Computed values

Compound  Symmetry  Case  Method  Remark  Surface energy [J/m2]  experiment
FeCo6Ni5  Immm  (001) surface plane, t_film = 15.5 Å  PBEsol  -  2.8  -
MnCo5Ga6  Immm  (001) surface plane, t_film = 6.0 Å  MACE-MPA-0 (machine-learned potential)  -  1.4  -
PdNi2  P-3m1  (10-10) surface, 9.0 Å film  r2SCAN  -  1.8  -
TiPt2CuAl2  P2/m  (110) surface, 11.3 Å film  HSE06  doubtful: it includes the strain energy of another functional's geometry  0.7  -
La5As4S  I4/mmm  (110) surface plane, t_film = 9.1 Å  PBEsol  -  0.7  -
tetragonal double perovskite Sr2ZnWO6  -  (100) surface plane, t_film = 5.5 Å  r2SCAN+D3(BJ)-ATM  -  1.1  -
PtPd5  C2/m  (100) surface plane, t_film = 6.7 Å  PBEsol  -  1.8  -
Rh4Pt5Zn  P4/mmm  (101) surface, 10.8 Å film  WC  doubtful: it includes the strain energy of another functional's geometry  2.5  -
AgCu2GaS4  Pmn21  (010) surface plane, t_film = 12.7 Å  r2SCAN+SOC  doubtful: it includes the strain energy of another functional's geometry  0.5  -
Ba2PdAu6Si  R-3m  (11-20) surface, 9.9 Å film  SevenNet-l3i5 (machine-learned potential)  -  0.5  -
La3Co2Ga3  C2/m  (010) surface, 6.5 Å film  r2SCAN  -  1.3  -
Ni3AgSn2Sb  Cm  (010) surface, 6.2 Å film  HSE06  doubtful: it includes the strain energy of another functional's geometry  1.0  -
Fe7Co  I4/mmm  (100) surface plane, t_film = 4.0 Å  MACE-MPA-0 (machine-learned potential)  -  2.3  -
Fe2Co3Ge  P-3m1  (10-10) surface plane, t_film = 6.9 Å  HSE06  doubtful: it includes the strain energy of another functional's geometry  2.3  -
Y3Cu4Zn2  C2/m  (010) surface plane, t_film = 6.4 Å  LDA  doubtful: it includes the strain energy of another functional's geometry  1.5  -
IrPd3  I4/mmm  (100) surface plane, t_film = 5.8 Å  r2SCAN  -  2.0  -
Au2AgInSb  P3m1  (11-20) surface plane, t_film = 4.3 Å  HSE06  doubtful: it includes the strain energy of another functional's geometry  0.5  -
Ti6In2O  P-3m1  (10-10) surface, 10.2 Å film  PBEsol  -  1.8  -
Pt7ZnSi2  I4/mmm  (100) surface plane, t_film = 7.9 Å  HSE06  doubtful: it includes the strain energy of another functional's geometry  1.9  -
Ti5InBi2  I4/mcm  (101) surface plane, t_film = 12.0 Å  r2SCAN+SOC  doubtful: it includes the strain energy of another functional's geometry  1.2  -
Fe2Ir5Ni2  C2/m  (110) surface, 10.6 Å film  OFR2  not the ground state; doubtful: it includes the strain energy of another functional's geometry  2.9  -
alpha-cristobalite SiO2  P41212  (101) surface plane, t_film = 12.3 Å  WC  doubtful: it includes the strain energy of another functional's geometry  0.7  SiO2 (amorphous): mean surface energy 0.26 J/m² (296 K, total surface energy, anhydrous, heat of solution)
NaFeH3  P63/mmc  (11-20) surface, 7.5 Å film  PBEsol  -  0.4  -
BeAs2  P21/c  (100) surface plane, t_film = 8.4 Å  optB86b-vdW  doubtful: it includes the strain energy of another functional's geometry  0.7  -
HfZr3CN3  P4mm  (110) surface plane, t_film = 11.4 Å  r2SCAN  -  1.6  -
Cu2HgGeS2Te2  Fmm2  (110) surface, 5.8 Å film  SG4  doubtful: it includes the strain energy of another functional's geometry  0.3  -
Si3C2Ge  Pmn21  (100) surface plane, t_film = 9.3 Å  vdW-DF3-opt2  doubtful: it includes the strain energy of another functional's geometry  1.7  -
AcTlSe2  R-3m  (11-20) surface plane, t_film = 6.8 Å  PBEsol  -  0.7  -
VNiGe  Pnma  (001) surface plane, t_film = 14.0 Å  LDA (VWN)  doubtful: it includes the strain energy of another functional's geometry  2.4  -
PtAl4Si  R-3m  (10-10) surface plane, t_film = 3.7 Å  r2SCAN  -  1.4  -
HfRhAs  Pnma  (010) surface, 7.8 Å film  HSE12s  doubtful: it includes the strain energy of another functional's geometry  2.1  -
RuRh2Pd  P4/mmm  (110) surface, 7.6 Å film  MACE-MPA-0 (machine-learned potential)  -  2.2  -